Simulation summary

Crystal & Space group & System & Functional & Remark & Result \\
\hline
ZrTeSe$_4$ & C2/m & atomically thin sheet, 1 layer thick & rev-vdW-DF2 & - & E$_{vac}$ − E$_{VBM}$ 5.8 eV \\
Cs$_2$PdSe$_2$ & Pbam & - & MACE-MPA-0 (machine-learned potential) & - & Debye temperature from elastic constants 149.9 K \\
Pd9In2Sb & P4/mmm & neutral In-on-Pd antisite (site 4 of 4), 24-atom cell & LDA & - & density of states N(E) averaged over approximately E$_F$ ± 0.4 eV 0.361 states/eV per atom \\
(010)-oriented TiVO$_4$ surface & P2$_1$/m & 11.0-Å-thick slab & LDA+U & doubtful: it includes the strain energy of another functional's geometry & specific surface energy 0.7 J/m2 \\